{"formula": "Cd3MgS2Se2", "sg": "Cmmm", "case": "+0.5% uniaxial strain along [010]", "xc": "r²SCAN", "d_max from Mg to its first coordination shell [Å]": 2.773, "strain averaged over the two transverse directions [%]": -0.139}
{"formula": "MgLaPtIn3", "sg": "Pmma, no. 51", "case": "-3% isotropic strain within the (001) plane", "xc": "r²SCAN", "d_max from Mg to its first coordination shell [Å]": 2.580, "perpendicular strain ε_⊥ along the (001) normal [%]": 2.491}
{"formula": "MgV2O5", "sg": "Cmcm, no. 63", "xc": "r²SCAN", "d_max from Mg to its first coordination shell [Å]": 2.278}
{"formula": "Mg2Ni2Si3", "sg": "C2/m, no. 12", "case": "-2% strain applied along the [100] axis", "xc": "r²SCAN", "d_max from Mg to its first coordination shell [Å]": 3.031, "strain averaged over the two transverse directions [%]": 0.345}